With PBEsol on HSE06 geometries, we obtain for the F–Ti complex (F_O–Ti_Hf) in ordered Hf0.5Zr0.5O2 (Pc) (polar orthorhombic phase, Hf and Zr in alternate (001) planes, charge 0, spin 1/2, on the O site with 2 Hf and 1 Zr at a mean 2.11 Å, about C1 symmetry, nucleus: F with 1 Ti at 2.15 Å, 1 Hf at 2.27 Å and 1 Zr at 2.29 Å, part of the defect, 2.15 Å from the atom with the most spin) (remark: in a test radical the isotropic part was over 25% off the all-electron value) a ¹⁹F isotropic hfc constant of -7.11 MHz and a ¹⁹F axial hyperfine parameter (A∥ − a_iso)/2 of 11.3 MHz.